Calculated properties

- 3C-SiC [F-43m], interstitial Ta, in the lowest form on its migration path: PBEsol (remark: not checked against measurements) relaxation volume (charge state +4, electron reservoir at the VBM) 17.3 Å3, relaxation volume ΔV_rel of the +4 charge state, Fermi energy at the conduction band edge 14.8 Å3
- HfZrO4 [Pc, No. 7], defect pair of an yttrium-for-zirconium substitution and hydrogen at an interstitial site (Y_{Zr}–H_{i}), polar orthorhombic phase, Hf and Zr in alternate (001) planes, charge -1, spin 1/2, about C1 symmetry, nucleus: Zr with 7 O at 2.04 to 2.31 Å, 3.55 Å from the atom with the most spin: PBEsol on HSE06 geometries (remark: hardly checked against measurements for such a metal; this charge is never the stable one; much of the isotropic part may be the PAW potential's error; the isotropic part is numerically unsure by about 3 MHz; the orbital term is left out, and may be large; the isotropic part lacks core polarization) isotropic component of the ⁹¹Zr hyperfine tensor -9.43 MHz
- (0001)-oriented hexagonal La2O3 with a hydroxylated surface carrying 10.0 OH sites per nm², surface O atom (bonded to 3 La, and to Ta of the adsorbate; 0.2 Å below the adsorbate-free surface's top heavy atom) beside the adsorbed product of the step O-H* + O-Ta(NMe2)4* → (O)2Ta(NMe2)3* + HNMe2 (earlier: Ta(NMe2)5 binds at O-H and loses NMe2 as HNMe2), 0.83 nm⁻² coverage: HSE06 ΔSCF on r²SCAN+rVV10 geometries (remark: its lab check passed, but had no case like this; one of several forms of this termination; the surface is metastable, as it has a lower form; the substrate's O line converged slowly; the product may have lower forms; a little less sure, as it converged slowly) E_B(O 1s) − E_B(substrate O 1s) 0.51 eV
- RhSi [P213, No. 198], B20 structure, relaxed shear on (001) along [010]: RPBE true (Cauchy) shear stress when sheared by 1.4% 1.27 GPa, true (Cauchy) shear stress when sheared by 3.5% 3.14 GPa, true (Cauchy) shear stress when sheared by 7% 6.02 GPa, true (Cauchy) shear stress when sheared by 10.5% 8.36 GPa, true (Cauchy) shear stress when sheared by 12.2% 9.20 GPa, true (Cauchy) shear stress when sheared by 14% 9.74 GPa
- ferroelectric o-phase (Pca21) Hf0.5Zr0.5O2 (001) layer between two grounded Ta-terminated TaN (111) contacts, 8 cation planes thick, ordered alloy, rock-salt TaN strained to fit the film, abrupt single-domain model, polarization counted from cubic fluorite, with 1 O removed for each outermost cation at its top interface, polarized away from the top interface: PBEsol with a finer k-mesh on r²SCAN+rVV10 geometries (remark: the same calculation in HSE06 missed its lab check) Φ_n (P pointing away from the interface) 1.26 eV, conduction-band offset from the electrode Fermi level (P toward the interface) 1.59 eV, hole barrier Φ_h at the interface with negative bound polarization charge 2.79 eV, Φ_p (P pointing toward the interface) 2.47 eV
- amorphous In-Zn-O with In:Zn = 1:5, O atom (bonded to 3 In and 1 Zn; 2.94 Å from the defect) at an O vacancy holding two H (charge 0; as two H on metals; the missing O was bonded to 2 In and 2 Zn; nearest metals Zn at 1.9 Å, In at 2.2 Å, In at 2.5 Å, Zn at 2.7 Å and Zn at 3.6 Å): r2SCAN (remark: such values missed their lab check; a learned potential made the glass) ¹⁷O C_Q 2.49 MHz, electric field gradient asymmetry parameter 0.73
- one Sc atom on suspended single-layer 1T-ZrS2 with a closest-spaced pair of V_S, one per face, at the highest point of the minimum-energy path through the sheet: r²SCAN+rVV10 (remark: the highest hop lies on one face, not in the crossing) distance of the atom from the monolayer mid-plane 2.26 Å, Bader charge on the Sc atom 1.42 e, shortest Sc-S distance 2.38 Å, shortest Sc-Zr distance 2.96 Å, energy required to deform the sheet 1.78 eV
- substrate-free Hf0.5Zr0.5O2 film 6 cation layers thick, cut parallel to the (101) plane of the tetragonal P42/nmc crystal, indexed on a 3.6 × 3.6 × 5.2 Å cell, Hf and Zr in alternate planes, with 2 H2O taken up on each face, doped with 2 Gd for Hf and 1 O vacancy per 45 Å² cell, dopants in the outermost cation layer at the face with the higher vacuum level before doping: PBEsol on r²SCAN+rVV10 geometries (remark: not checked against measurements) solution energy with chemical potentials set by bixbyite-type Gd2O3 and m-HfO2 -0.634 eV per Gd
- C [Fd-3m, No. 227], silver at an interstitial site (Ag_{i}): DD-RSH-CAM (remark: a lower state may be missing; not converged with the cell's size; this method missed its lab check on levels) emission FWHM at 300 K for hole capture in charge state -1 0.30 eV
- Si(111) with an on-top H monolayer (one per top Si) in which Br replaces H at an areal density of 0.9 nm⁻², recoil ejection of SiBr from the surface, single trajectory, recoil energy 18.78 eV, whole SiBr group kicked along the outward surface normal, 3 Si–Si bonds to the surface, group's Si atom 2.26 Å below the topmost atom, 1.15 nm² cell, 0 K: r²SCAN molecular dynamics spin magnetic moment within the atom-centered spheres of the SiBr at 73.42 fs into the trajectory 0.18 Bohr magnetons, spin magnetic moment within the atom-centered spheres of the SiBr at 87.69 fs into the trajectory 0.16 Bohr magnetons, spin magnetic moment within the atom-centered spheres of the SiBr at 100.46 fs into the trajectory 0.16 Bohr magnetons
- clean AlAs(001)-c(4×4)β, reaction HCl(g) → Cl* + H* (dissociative adsorption) at the two atoms of one dimer (bare As and bare As), the dimer is the middle one of its block, 1.28 nm² cell: rev-vdW-DF2//r²SCAN+rVV10 (remark: r2SCAN+rVV10 missed its lab check on barriers) E_a (from the adsorbed state) 0.80 eV, transition state energy E_TS referenced to the non-interacting reactants 0.62 eV, ΔE‡_rev 0.17 eV, overall reaction barrier, taken as the largest uphill energy difference from any earlier to any later state 0.80 eV
- clean (001) face of TiSi2 in the C54 structure, surface Ti atom (bonded to 8 Si, and to F of the adsorbate; 0.1 Å above the adsorbate-free surface's top heavy atom) beside reacted SiMe3F (split into C3H9Si (on Si and Ti) and F (on Ti)), 0.64 nm⁻² coverage: PBEsol ΔSCF on r²SCAN+rVV10 geometries (remark: its lab check passed, but had no case like this; the thin slab distorts; the surface is metastable, as it has a lower form; other products may be lower) E_B(Ti 2p3/2) − E_B(substrate Ti 2p3/2) 1.08 eV
- α-cristobalite SiO2(101) slab with single (Q3) silanols at a coverage of 4.9 nm⁻², surface O atom (bonded to H and Si, and to Hf of the adsorbate; level with the adsorbate-free surface's top heavy atom) beside the adsorbed product of the step O-Hf(NEt2)3* + H → O-Hf(NEt2)2* + HNEt2 (earlier: Hf(NEt2)4 binds at O-H and loses NEt2 as HNEt2), 0.61 nm⁻² coverage: PBEsol ΔSCF on r²SCAN+rVV10 geometries (remark: its lab check passed, but had no case like this; the product may have lower forms) O 1s core ionization energy (relative to the vacuum level of the surface with no adsorbate, calibrated using one experimental peak) 538.73 eV, E_B(O 1s) − E_B(substrate O 1s) 0.79 eV
- a-Al2O3/a-InGa3Zn2O8 stack, O atom (bonded to 2 Al at 1.76 to 1.86 Å and 1 Ga at 1.83 Å; 3.3 Å from the defect's centre; 0.1 Å into the amorphous Al2O3 from the interface) at an O vacancy with added NH (charge 0; 0.6 Å into the amorphous Al2O3 from the interface) in a stack: PBEsol ΔSCF on HSE06 geometries (remark: atoms' shifts narrowly missed their lab check; one small model of the interface; includes a wider rearrangement of the stack) O 1s core-electron binding energy shift (ΔCEBE), zeroed at the interior average of the amorphous Al2O3 film without the defect 0.15 eV, initial-state (IS) core-level shift ΔE_IS of O 1s, with the mean binding energy inside the defect-free amorphous Al2O3 taken as zero 0.50 eV, final-state contribution to the O 1s core-level shift relative to the mean line inside defect-free amorphous Al2O3 -0.35 eV
- OsSi [Pm-3m, No. 221], unsupported 0.83-nm-thick nanosheet with (110) faces, made, 4-monolayer film, J ∥ [001], 300 K: PBEsol on rescaled r²SCAN geometries (remark: not checked against measurements) width-normalized ballistic conductance 8.22 G₀/nm, G_ballistic/A 0.767 ×10¹⁵ S/m², area-normalized ballistic conductance relative to bulk 1.72, fraction of bulk conductivity at the same constant scattering time 1.01
- amorphous Ga-Zn-O with Ga:Zn = 5:1, O atom (neighbours Ga at 1.84 Å (which has 3 O), Ga at 1.87 Å (4 O), Ga at 1.94 Å (5 O); 2.93 Å from the defect) at an O vacancy with one H 2.5 Å away (charge 0; as H on metal; the missing O was bonded to 2 Ga and 1 Zn; the metals nearest to the vacant site are Ga at 1.7 Å, Ga at 1.8 Å, Zn at 2.4 Å, Ga at 2.9 Å and Ga at 3.1 Å): LAK on r²SCAN geometries (remark: a learned potential made the glass; this form is never the stable one in HSE06) local s spin magnetization inside the PAW sphere 0.005 electrons, spin-up minus spin-down p occupancy of the atom's PAW sphere 0.058 electrons
- non-crystalline SrTiO3, reaction Sr-O + H2 → Sr-H + H-O of one molecule with one Sr-O bond, one 2.48-Å bond chosen as typical, the Sr under attack bonded to 6 O, the departing O to 1 Ti and 3 Sr at 99°, 110° and 149° to that bond, in the reacted structure: r²SCAN+rVV10 (remark: a learned potential made the glass; other bonds change too; reducing the cations instead may be far more favourable; the attacked bond doesn't fully break) Bader effective charge of the Sr being attacked 1.60 e, partial charge (Bader) on the leaving O -1.38 e, atoms-in-molecules (AIM) net charge of the molecule's attacking hydrogen -0.64 e, Bader charge of the transferred hydrogen 0.61 e
- ZrN [Fm-3m, No. 225], unsupported 1.13-nm-thick nanosheet with (110) faces, made, 7-layer slab: r2SCAN (remark: not checked against measurements; magnetic here, unlike the bulk, perhaps spuriously) per-atom excess energy E_exc vs. bulk (0 K) 0.362 eV/atom, excess energy per unit nominal surface area at 0 K 2.74 J/m2
- substitutional C on an O site with added H near the amorphous Al2O3/amorphous InGaZnO4 interface, a-InGaZnO4 side of interface 2, d = 3.5 Å: HSE06 (remark: one site in one model; the passivant doesn't stay bonded at the defect) integrated spin density in charge state +7 0.00 Bohr magnetons
- corundum (Al2O3), ruthenium at an interstitial site (Ru_{i}), charge +1, spin 1/2, about Ci symmetry, nucleus: Al with 6 O at 1.84 to 1.97 Å, 3.67 Å from the atom with the most spin, mean of 2 alike: PBEsol on HSE06 geometries (remark: the isotropic part lacks core polarization) isotropic component of the aluminum-27 hyperfine interaction 1.63 MHz, ²⁷Al dipolar hyperfine coupling b (A_∥ = a_iso + 2b) 0.39 MHz
- gaseous MoCl5(NHMe), name: pentachloro(methylamido)molybdenum: G0W0@ωB97X-D3(BJ)//ωB97X-D3(BJ) (remark: not checked against measurements) BE of occupied level 7 (levels counted from the highest, degeneracies grouped) 12.7 eV, BE of occupied level 8 (levels counted from the highest, degeneracies grouped) 12.7 eV, BE of occupied level 9 (levels counted from the highest, degeneracies grouped) 13.2 eV, BE of occupied level 10 (levels counted from the highest, degeneracies grouped) 13.6 eV, BE of occupied level 11 (levels counted from the highest, degeneracies grouped) 13.9 eV, BE of occupied level 12 (levels counted from the highest, degeneracies grouped) 14.2 eV
- reaction MoO2(acac)2* → MoO2(CH3C(O)CC(CH3)O)(acac)* + H* on Mo(110) precovered with 24.0 B per nm², 1.75 nm² cell, acac: acetylacetonate: rev-vdW-DF2 (remark: the barrier may be too high, as the path starts above the reactants' lowest state; the search may have missed a lower arrangement of the layer) length of the breaking C-H bond in the transition state 1.69 Å, magnitude of the TS imaginary frequency with the slab atoms held fixed 1171 1/cm, Q_ads^TS (Bader, net) -0.96 e, ΔZPE‡ (forward) -0.20 eV
- SiH2Cl2(ads) → SiH2Cl(ads) + Cl(ads) on NbSi2(10-12) (Si termination, Si precoverage 13.7 nm⁻²), 1.53 nm² surface supercell: harmonic transition-state theory on r²SCAN+rVV10//rev-vdW-DF2 (remark: the same calculation in rev-vdW-DF2 missed its lab check on clean surfaces' barriers; the surface itself rearranges; the layer has a lower arrangement that the search missed) log10 of the backward rate constant in site⁻¹ s⁻¹ at 300 °C and unit coverages -3.2
- InP [F-43m], interstitial Li at the perfect screw dislocation, Burgers vector 1/2⟨110⟩, line along ⟨110⟩, core structure: glide set, reconstructed with a double period, one defect per 16.7 Å of line: dielectric-dependent r²SCAN hybrid on r²SCAN geometries (remark: the same calculation in r2SCAN missed its lab check in Si) segregation energy to the dislocation for charge state +1, sign chosen so that positive means attraction 0.27 eV